Computed values

r²SCAN+rVV10 predicts that one Fe atom on free-standing graphene with a four-atom vacancy (one C plus its three nearest neighbours removed) whose 6 rim atoms each carry one H (saddle-point geometry for through-sheet diffusion) has a deformation energy of the sheet of 1.16 eV.
r²SCAN+rVV10 gives Sc adatom on freestanding h-BN (monolayer) with a Stone-Wales bond-rotation defect (saddle-point geometry for through-sheet diffusion) (remark: the highest hop lies on one face, not in the crossing) a deformation energy of the sheet of 1.97 eV.
r²SCAN+rVV10 predicts that one Mn atom on free-standing graphene with a four-atom vacancy (one C plus its three nearest neighbours removed) whose 6 rim atoms each carry one H (saddle-point geometry for through-sheet diffusion) has a deformation energy of the sheet of 1.21 eV.
r²SCAN+rVV10 predicts that one Cr atom on free-standing single-layer trigonal-prismatic (1H) MoS2 with one top-face S vacancy, at 6% biaxial tensile strain (saddle-point geometry for through-sheet diffusion) has a deformation energy of the sheet of 1.51 eV.